{"compound": "a-SiO2 (4.1 OH/nm²)", "system": "reaction Ru(acac)2(CO)2 → Ru(acac)2(CO)* + CO (Ru(acac)2(CO)2 = bis(acetylacetonato)dicarbonylruthenium) at a full inhibitor layer of (dimethylamino)trimethylsilane (bound by SiMe3(NMe2) + H* → SiC3H9* + C2H7N; 2.8 per nm²), 1.45 nm² cell", "method": "rev-vdW-DF2//r2SCAN+rVV10", "remark": "not checked against measurements; a higher saddle may lie on the way; from a constrained structure, not a true saddle; one patch of a glass that a learned potential made; the slab has a lower form", "ΔE‡ relative to the separated reactants [eV]": 2.64, "energy barrier with respect to the adsorbed state [eV]": 3.38, "shift of the transition-state energy by the inhibitor, inhibited less uninhibited surface, each at its best site [eV]": 1.73}
{"compound": "bare Ru(0001)", "system": "reaction HfCp(NMe2)3 → Hf(C5H5)(NMe2)2* + NMe2* (HfCp(NMe2)3 = (cyclopentadienyl)tris(dimethylamido)hafnium) at a full inhibitor layer of benzenethiol (bound by PhSH → C6H5* + S* + ½ H2; 1.9 per nm²), 1.57 nm² cell", "method": "rev-vdW-DF2//r2SCAN+rVV10", "remark": "not checked against measurements; from a constrained structure, not a true saddle; the inhibitors move aside, over an unknown barrier", "ΔE‡ relative to the separated reactants [eV]": 1.23, "energy barrier with respect to the adsorbed state [eV]": 2.03, "shift of the transition-state energy by the inhibitor, inhibited less uninhibited surface, each at its best site [eV]": 3.00}
{"compound": "clean (110) facet of W", "system": "reaction MoCl5 → MoCl4* + Cl* at a full inhibitor layer of 1,3-diisopropylimidazol-2-ylidene (bound by IiPr → C9H15N2* + ½ H2; 1.3 per nm²), 1.48 nm² cell", "method": "rev-vdW-DF2//r2SCAN+rVV10", "remark": "not checked against measurements; an unconfirmed saddle; the inhibitors move aside, over an unknown barrier", "ΔE‡ relative to the separated reactants [eV]": -5.57, "energy barrier with respect to the adsorbed state [eV]": 0.11, "shift of the transition-state energy by the inhibitor, inhibited less uninhibited surface, each at its best site [eV]": 0.57}
{"compound": "a-Si3N4 surface bearing 4.3 NH2 groups and 4.3 NH groups per nm²", "system": "reaction Ru(PhEt)(Et-chd) → Ru(PhEt)* + Et-chd (Ru(PhEt)(Et-chd) = (1-ethyl-1,4-cyclohexadiene)(ethylbenzene)ruthenium), 1.16 nm² cell", "method": "rev-vdW-DF2//r2SCAN+rVV10", "remark": "r2SCAN+rVV10 missed its lab check on barriers; a lower path may exist; an approximate top, which may be no true saddle; its edge-sharing tetrahedra may be unusually reactive; one patch of a glass that a learned potential made; the slab has a lower form", "ΔE‡ relative to the separated reactants [eV]": 1.50}